[DFT-PBEsol] wolframite-type InVO₄ [P2/c], (0 0 1) surface plane, film 4.9 angstroms in thickness: conduction band minimum below the vacuum level = 5.45 eV
[DFT-r2SCAN] Sn₆SSe₅ [C2/m]: lattice parameter a = 7.323 Å, cell parameter along the b axis = 12.72 Å, lattice parameter c = 7.332 Å, calculated density = 5.879 g/cm³, average nearest-neighbor distance = 2.957 Å, angle between the a and c axes of the conventional cell = 109.5 degrees
[r2SCAN+D3(BJ)-ATM] LaPd4Sn2 [I4/mcm]: density of states N(E) averaged over approximately EF ± 0.4 eV = 0.461 states/eV per atom
[PET-OMAD-S (machine-learned potential)] TaWAu [P4/nmm] (remark: without LO-TO splitting): ω_max(Γ) = 185 cm⁻¹
[DFT-HSE06] ScRuPtSn [I4̄m2]: density of states N(E) averaged over approximately EF ± 0.4 eV = 0.204 states/eV per atom
[DFT-HSE06] W3MoSe6Te2 [Imm2], neutral Mo-on-W antisite (next to 6 Se), 24-atom cell: calculated largest energy gap near the Fermi level = 1.065 eV, calculated ε(lowest unoccupied) − ε(highest occupied) = 1.065 eV
[DFT (LDA)] Pu₂Pd₂In [P4/mbm], (1 0 0) surface plane, film 11.1 angstroms in thickness (remark: not the ground state): workfunction = 3.41 eV
[optB88-vdW] Pt₃NiAl₄ [P4/mmm]: ΔEf = -0.86 eV/atom
[DFT-HSE06] GeTe, two-dimensional crystal (remark: doubtful): conduction band minimum below the vacuum level = 3.39 eV
[DFT-r2SCAN] Ti₄CoSn [P4/mcc], (1 0 1) surface plane, film 4.0 angstroms in thickness: workfunction = 4.15 eV
[HSE03] CaZn [R3̄m], substitutional Ni impurity at the Zn site, 1-in-14 replacement: density of states N(E) averaged over approximately EF ± 0.4 eV = 0.667 states/eV per atom
[DFT-r2SCAN] Hf2Zr4Nb2CN7 [Cm], far pair: density of states N(E) averaged over approximately EF ± 0.4 eV = 0.346 states/eV per atom, pairwise interaction energy ΔE_int (positive = repulsive) = -0.033 eV
[DFT-HSE06] Sr6GeN2 [C2/m]: calculated band-gap energy = 0.00 eV
[HSE12s] TiMoSi [P6̄2m], (101̄0) surface plane, film 17.8 angstroms in thickness: workfunction = 4.31 eV
[DFT-PBEsol] BaSrCa₂Cu₂N₂ [Amm2]: bulk elastic modulus = 46 GPa
[DFT-HSE06] rhombohedral LaAlO₃, substitutional Mo impurity at the Al site, 1-in-8 replacement: calculated ε(lowest unoccupied) − ε(highest occupied) = 3.088 eV, total magnetic moment per cell = 3 μ_B, maximum atom-resolved spin moment = 2.351 μ_B